Computed values

| formula | space group | case | method | remark | result |
|---|---|---|---|---|---|
| amorphous InGaZnO4 with 6.9 OH per nm² | - | Ga atom (in C2H5Ga; bonded to C, and to 3 O of the surface) of the adsorbed product of the step O-H* + O-GaEt2* → (O)2GaEt* + C2H6 (earlier: GaEt3 binds at O-H and loses Et as C2H6), coverage 0.86 per nm² | r2SCAN ΔSCF on r2SCAN+rVV10 geometries | not checked against measurements; one small patch, and a learned potential made the glass; the surface is metastable, as it has a lower form; the product may have lower forms | Ga 2p3/2 core-level binding-energy shift relative to Ga bonded to 3 C in gaseous GaEt3 -0.66 eV; initial-state part of the Ga 2p3/2 shift (relative to Ga bonded to 3 C in gaseous GaEt3) 0.03 eV; final-state (screening) part of the Ga 2p3/2 shift (relative to Ga bonded to 3 C in gaseous GaEt3) -0.69 eV |
| layered hexagonal GaN co-doped with 4.17 cat% Sr and 4.17 cat% Sn, held flat | - | 0 GPa, Ga$_{44}$Sr$_{2}$Sn$_{2}$N$_{48}$ quasirandom supercell, single configuration | r²SCAN | the same calculation in HSE06 missed its lab check | calculated band gap E$_{g}$ (counting any defect levels) 1.54 eV |
| an As vacancy near the interface of Al2O3 on As-terminated In0.5Ga0.5As(001) | - | 1.1 Å into the In0.5Ga0.5As from interface 1, the upper As-terminated (001) face of In0.5Ga0.5As against Al2O3, at a site bonded to 1 Al + 1 Ga + 1 In | r²SCAN | one site in one model; one charge is only metastable; a charge may be bound only by the small cell; the same calculation in HSE06 missed its lab check | thermodynamic charge transition level ε(0/-1) referenced to the In$_{0.5}$Ga$_{0.5}$As valence band maximum 0.76 eV |
| Si$_{3}$H$_{8}$(ads) → SiH$_{3}$SiH$_{2}$SiH$_{2}$(ads) + H(ads) on TaSi$_{2}$(10$\bar{1}$2) (Si termination, Si precoverage 11.8 nm⁻²) | - | surface cell area 1.53 nm² | RPBE//rev-vdW-DF2 | - | E$_{a}$ of the reverse step, with the products adsorbed apart as the reference 1.77 eV; apparent activation barrier, referenced to the gas-phase reactant 0.92 eV |
| F-modified a-HfO$_{2}$ (O → 2 F, 10.0 per nm²), initially bare | - | recoil ejection of HfF from the surface, outward-normal kick to the whole HfF group incl. shared ligands, 3 Hf-O, 2 Hf-F and 1 F-Hf bonds to the surface, Hf 3.39 Å below the highest atom, 1.19 nm² cell, 0 K, one trajectory, 18.36 eV recoil, departing fragment = kicked atoms plus ligands that stayed on them, minus any that broke away | r2SCAN molecular dynamics | may be off, as the trajectory didn't conserve energy well; a learned potential made the glass | fragment rise at 129.86 fs 3.53 angstrom; fragment rise at 157.31 fs 4.02 angstrom; fragment rise at 187.69 fs 4.53 angstrom; fragment rise at 219.02 fs 5.02 angstrom; fragment rise at 255.69 fs 5.51 angstrom; fragment rise at 296.16 fs 6.01 angstrom |
| SnO$_{2}$ (P42/mnm) doped on the Sn site at an atomic ratio As/(As + Sn) = 2.08% (5.7×10²⁰ cm⁻³) | - | neutral dopants arranged periodically, cell fixed to the undoped r2SCAN cell | r²SCAN | not checked against measurements | ⟨Δa/a⟩ expected on full cell relaxation -0.051 %; eigenstrain along the c axis -0.061 %; lattice strain ε$_{⊥c}$ for an unconstrained cell -0.046 %; lattice strain Δa/a$_{0}$ normalised by the number of dopant atoms per unit volume -0.89 Å³; calculated band gap change due to dopant-induced lattice strain alone 0.018 eV |
| loss of one H atom from adsorbed CH$_{3}$CH$_{2}$I to the Rh(111) surface, leaving CH$_{3}$CHI* and H*, at a CO precoverage of 9.9 per nm² | - | surface cell area 1.01 nm² | harmonic transition-state theory on RPBE//rev-vdW-DF2 | - | decadic logarithm of the reactive sticking coefficient at 300 °C in the absence of blocking by the layer -27.0 |
| a-In-Zn-O (cation ratio In:Zn = 1:5) | - | Zn atom (bonded to 4 O; 3.66 Å from the defect) at an O vacancy holding two H (charge 0; as two H on metals; the missing O was bonded to 4 Zn; nearest metals Zn at 1.9 Å, Zn at 1.9 Å, Zn at 2.3 Å, Zn at 2.4 Å and Zn at 3.1 Å) | LAK on r2SCAN geometries | such values missed their lab check; a learned potential made the glass | ⁶⁷Zn quadrupole coupling C_Q (eQV_zz/h) 16.1 MHz |
| interstitial H near the interface of orthorhombic HfO2(100) on amorphous SiO2 | - | 1.5 Å into the amorphous SiO2 from interface 2, bonded to 1 O at charge +1, bonded to 1 Hf + 1 Si at charge -1 | HSE06 | one site in one model; its depth differs with its charge; this method missed its lab check; includes rebonding | mass-weighted displacement ΔQ between charge states +1 and -1 10.5 amu^½ Å |
| Re_3 cluster on monolayer MoTe$_{2}$ | - | lowest-energy flat-lying configuration | r2SCAN+rVV10 | the flat form isn't level | closest Re···Re contact within the cluster 2.18 angstrom; distance to the nearest surface Te atom 2.57 angstrom; q$_{B}$(cluster) 0.22 e; Σm_Hirshfeld over the cluster atoms (spin only) 1.1 Bohr magnetons; cluster–support adhesion energy, E$_{adh}$ (gas-phase cluster fixed in the adsorbed geometry as reference, positive for binding) 3.75 eV |
| a-Ga-Zn-O (cation ratio Ga:Zn = 1:5) | - | O atom (of a hydroxyl; neighbours Ga at 1.85 Å (which has 4 O), Zn at 1.93 Å (4 O); H at 1.012 Å; 1.01 Å from the defect) at interstitial H (charge -1; as a hydroxyl; nearest metals Ga at 2.2 Å, Ga at 2.5 Å, Zn at 2.6 Å, Zn at 2.6 Å and Zn at 2.9 Å) | LAK on r2SCAN geometries | such values missed their lab check; a learned potential made the glass; it may ionize in a larger cell; metals trap two of the electrons, and in HSE06 such forms are almost never as stable as charge +1 | NQCC C_Q for ¹⁷O 4.81 MHz; asymmetry parameter of the nuclear quadrupole interaction 0.72 |
| (101)-oriented alpha-cristobalite SiO$_{2}$ with 4.9 Q3 Si-OH surface sites per nm² | - | band of the free N-H stretch of hydrogen-bonded NH2 bonded to Mo (one mode per cell) at the reacting site after the step O-MoOCl3* + NH3 → O-MoOCl2(NH2)* + HCl (earlier: MoOCl4 binds at O-H and loses Cl as HCl), cell area 1.6 nm² | r2SCAN+rVV10 | the product may have lower forms | ⟨d⟩ of the stretching bonds 1.015 angstrom; Cartesian spring constant between the bonded atoms along the internuclear axis 41.6 eV/Å² |
| the first transition state in the aqueous cleavage of the Y-O bond of Y(OH)2(H2O)-OY(OH)2(H2O) (a cluster model of Y2O3) by F⁻ | - | 3 further explicit waters, etchant at 1 mol/L, a path on which the metal first binds the new group; at this point: Y-F forms | B3LYP-D4/C-PCM | - | angle θ between the incipient bond and the bond to the leaving group (LG) 74 degrees |
| C | Fd$\bar{3}$m | point defect N$_\text{C}$, net magnetization 0 μB (q = +1), 1 μB (q = 0) | DD-r2SCAN | such values missed their lab check | emission bandwidth at 0 K for hole capture by a center of charge 0 0.55 eV |
| Si$_{52}$N$_{56}$H$_{16}$ supercell representing Si-rich amorphous SiN:H with 13 at% H | - | one NH3 molecule, lowest-energy site in one cell, centered 2.31 Å from the nearest atom of the pristine glass, shortest contact N–Si 1.99 Å | PBE0-D3(BJ) on r2SCAN+rVV10 geometries | not checked against measurements; the glass is a bond-switching model; for the intact gas, which may also react with the glass | solution energy E$_{sol}$ (gas-phase reference, negative = bound) -1.00 eV |
| a-In-Ga-O (cation ratio In:Ga = 1:1) | - | O atom (bonded to 1 In and 1 Ga; to 1 In and 2 Ga without the defect; 2.92 Å from the defect) at interstitial H (charge -1; as H on metal; nearest metals Ga at 1.5 Å, Ga at 2.6 Å, Ga at 2.9 Å, In at 2.9 Å and Ga at 3.0 Å) | r²SCAN | not checked against measurements; a learned potential made the glass; usually not the lowest form at this charge; includes a lasting rearrangement of the glass; without the cell's charged background, about 0.2 eV higher per unit of positive charge; with the core hole its sign may differ | O 1s binding energy shift without final-state effects, relative to the O average in the defect-free film -0.95 eV; initial-state ΔBE(O 1s) vs. the same atom without the defect -0.72 eV |
| diffusion of the pair of substitutional Mo and a vacancy on Si sites in bulk MnP-type NiSi | - | - | PBEsol | not checked against measurements | activation energy for migration 1.37 eV |
| outward C diffusion at RuAl(110) (Al/Ru termination) | - | 1.3 C atoms/nm², from the lowest-energy site at a depth of 2.15–4.3 Å to the lowest-energy site within 2.15 Å below the surface | BEEF-vdW + harmonic transition-state theory on rescaled rev-vdW-DF2 geometries and vibrations | not checked against measurements | decimal logarithm of the rate constant k in reciprocal seconds at 200 °C -0.3; decimal logarithm of the rate constant k in reciprocal seconds at 300 °C 2.1; decimal logarithm of the rate constant k in reciprocal seconds at 400 °C 3.7 |
| Ge(100)-(2×1), with one H on each dimer atom | - | O atom (in HO3Ru; bonded to Ru, and to Ge of the surface) of reacted RuO4 (split into GeHO3Ru (with GeH from the slab, on Ge) and O (on Ge)), coverage 0.78 per nm² | PBEsol ΔSCF on r2SCAN+rVV10 geometries | its lab check passed, but had no case like this; other products may be lower; less sure, as electrons probably drifted into a level that the hole pulls down | O 1s binding energy (referenced to the vacuum level of the adsorbate-free surface, calibrated to one measured line) 534.12 eV |
| Si dangling-bond site backed by three N and substituted with Sb, near the interface of Si$_{3}$N$_{4}$ on the polar orientations of GaN | - | 5.1 Å into amorphous Si$_{3}$N$_{4}$ from interface 2 (N face, (000$\bar{1}$), of GaN) | HSE06 | one site in one model; this method missed its lab check | thermodynamic charge transition level ε(0/-1) referenced to the GaN valence band maximum 2.62 eV |
| antipolar Pbca ZrO$_{2}$ co-doped with 3.12% La and 3.12% Sc on the cation sublattice and charge-compensated by 1.56% vacancies on the O sublattice | - | 0 GPa, Zr$_{30}$LaScO$_{63}$ quasirandom supercell, single configuration | r²SCAN | not checked against measurements | total energy relative to the ferroelectric orthorhombic phase (Pca21) -9.4 meV per formula unit |
| thermally activated (plasma-free) ALD of TiN on TiN(100) exposing both N and Ti, half-cycles in the order TiCl$_{4}$, NH$_{3}$ | - | doses: 10 Pa for 2 s then 100 Pa for 10 s, with 5 s purges | a mean-field microkinetic model on r2SCAN+rVV10//rev-vdW-DF2 (worse than guessing on published processes) | this model missed its lab check; the model lacks some of a nitride's states, so a lack of growth may be false; no growth of TiN; that may be false, as this functional puts deposition too far uphill | net number of N atoms deposited per unit area per cycle at 400 °C 0.00 atoms/nm²; net number of Ti atoms deposited per unit area per cycle at 400 °C 0.00 atoms/nm² |
| Ru solute occupying a host-atom site in the Σ5 (210)/[001] symmetric tilt GB of fcc Cu | - | 1 Ru/(0.14 nm² GB), tension ⊥ GB, T = 0 K, fixed lateral cell, 30-site bicrystal, min. width 3.6 Å, GB–GB distance 12 Å, ε vs. clean bicrystal length, tension > 0 | PBEsol | - | normal stress under 0% tensile strain -1.1 GPa; normal stress under 3% tensile strain 5.4 GPa; normal stress under 6% tensile strain 10.7 GPa; normal stress under 9% tensile strain 14.7 GPa; normal stress under 12% tensile strain 17.6 GPa; normal stress under 15% tensile strain 19.8 GPa |
| MgO | Fm$\bar{3}$m | point defect Rh$_\text{Mg}$, charge 0, spin 1/2, about D4h symmetry, nucleus: Rh with 6 O at 2.12 to 2.28 Å, part of the defect and with the most spin | PBEsol on HSE06 geometries | - | integrated spin magnetization in the atom's Voronoi volume 0.721 electrons |